formula	space group	method	result
monoclinic Ca2MgWO6	C2/m	r2SCAN	average QTAIM atomic volume of Ca 11.8 Å³; average QTAIM atomic volume of Mg 4.4 Å³; average QTAIM atomic volume of W 8.4 Å³; average QTAIM atomic volume of O 13.3 Å³
triclinic Rb2SbCl3F2	P-1	r²SCAN+rVV10	average QTAIM atomic volume of Rb 26.8 Å³; average QTAIM atomic volume of Sb 18.0 Å³; average QTAIM atomic volume of Cl 32.7 Å³; average QTAIM atomic volume of F 16.8 Å³
monoclinic YAg2GeSe4	Cm	r2SCAN	average QTAIM atomic volume of Ag 19.7 Å³; average QTAIM atomic volume of Y 14.9 Å³; average QTAIM atomic volume of Ge 17.6 Å³; average QTAIM atomic volume of Se 28.0 Å³
orthorhombic AgCr(SeO3)2	Pna21	r²SCAN+U	average QTAIM atomic volume of Ag 18.2 Å³; average QTAIM atomic volume of Cr 7.7 Å³; average QTAIM atomic volume of Se 13.8 Å³; average QTAIM atomic volume of O 14.0 Å³
Sr3BiO6	R-3	r2SCAN	average QTAIM atomic volume of Sr 17.9 Å³; average QTAIM atomic volume of Bi 12.8 Å³; average QTAIM atomic volume of O 18.0 Å³
rhombohedral AgScS2	R-3m	r2SCAN	average QTAIM atomic volume of Ag 27.2 Å³; average QTAIM atomic volume of Sc 10.0 Å³; average QTAIM atomic volume of S 27.4 Å³
trigonal YCuTe2	P3m1	r²SCAN+rVV10	average QTAIM atomic volume of Y 16.3 Å³; average QTAIM atomic volume of Cu 16.2 Å³; average QTAIM atomic volume of Te 39.2 Å³
tetragonal MnPt6Au	P4/mmm	r2SCAN	average QTAIM atomic volume of Mn 9.4 Å³; average QTAIM atomic volume of Pt 16.3 Å³; average QTAIM atomic volume of Au 15.6 Å³
rhombohedral ScPd4Ga3	R-3m	r2SCAN	average QTAIM atomic volume of Sc 10.0 Å³; average QTAIM atomic volume of Pd 18.2 Å³; average QTAIM atomic volume of Ga 13.1 Å³
orthorhombic Y4Co	Fdd2	r2SCAN	average QTAIM atomic volume of Y 27.9 Å³; average QTAIM atomic volume of Co 35.8 Å³
monoclinic Sr2ScHfO6	C2/m	r2SCAN	average QTAIM atomic volume of Sr 16.7 Å³; average QTAIM atomic volume of Sc 8.1 Å³; average QTAIM atomic volume of Hf 9.7 Å³; average QTAIM atomic volume of O 14.3 Å³
tetragonal HfTiNi2Cu2Ga2	P-4m2	r2SCAN	average QTAIM atomic volume of Hf 13.0 Å³; average QTAIM atomic volume of Ti 9.8 Å³; average QTAIM atomic volume of Ni 14.5 Å³; average QTAIM atomic volume of Cu 13.5 Å³; average QTAIM atomic volume of Ga 14.3 Å³
elpasolite (K2NaAlF6)	-	r2SCAN	average QTAIM atomic volume of K 18.0 Å³; average QTAIM atomic volume of Na 7.4 Å³; average QTAIM atomic volume of Al 3.0 Å³; average QTAIM atomic volume of F 14.3 Å³
tetragonal Mg5PdIn2	I4/mmm	r2SCAN	average QTAIM atomic volume of Mg 8.0 Å³; average QTAIM atomic volume of Pd 55.0 Å³; average QTAIM atomic volume of In 34.0 Å³
orthorhombic AlO(OH)	Cmc21	r²SCAN+rVV10	average QTAIM atomic volume of Al 3.1 Å³; average QTAIM atomic volume of O 13.5 Å³; average QTAIM atomic volume of H 1.4 Å³
monoclinic Tl3Y2ScTe6	C2/m	r²SCAN+rVV10	average QTAIM atomic volume of Tl 31.6 Å³; average QTAIM atomic volume of Y 16.5 Å³; average QTAIM atomic volume of Sc 12.2 Å³; average QTAIM atomic volume of Te 42.9 Å³
tetragonal Zr2CoRu	P4/mmm	r2SCAN	average QTAIM atomic volume of Zr 13.8 Å³; average QTAIM atomic volume of Co 17.8 Å³; average QTAIM atomic volume of Ru 22.6 Å³
CrCuAl2	P4/mmm	r2SCAN	average QTAIM atomic volume of Cr 15.2 Å³; average QTAIM atomic volume of Cu 18.0 Å³; average QTAIM atomic volume of Al 10.8 Å³
triclinic LaAu3Sb2	P-1	r2SCAN	average QTAIM atomic volume of La 22.0 Å³; average QTAIM atomic volume of Au 23.7 Å³; average QTAIM atomic volume of Sb 24.6 Å³
rhombohedral Na2LiLaBr6	R3	r²SCAN+rVV10	average QTAIM atomic volume of Na 9.6 Å³; average QTAIM atomic volume of Li 4.1 Å³; average QTAIM atomic volume of La 21.7 Å³; average QTAIM atomic volume of Br 41.9 Å³
Mg7FeSi4O16	P-1	r²SCAN+U	average QTAIM atomic volume of Mg 4.7 Å³; average QTAIM atomic volume of Fe 9.8 Å³; average QTAIM atomic volume of Si 2.8 Å³; average QTAIM atomic volume of O 14.8 Å³
rhombohedral LaCo	R-3m	r²SCAN+rVV10	average QTAIM atomic volume of La 31.8 Å³; average QTAIM atomic volume of Co 18.6 Å³
BaMg3Au	Pm-3m	r2SCAN	average QTAIM atomic volume of Ba 34.6 Å³; average QTAIM atomic volume of Mg 13.4 Å³; average QTAIM atomic volume of Au 68.3 Å³
Cs3RhCl7	P4/mbm	r²SCAN+rVV10	average QTAIM atomic volume of Cs 37.6 Å³; average QTAIM atomic volume of Rh 12.5 Å³; average QTAIM atomic volume of Cl 30.9 Å³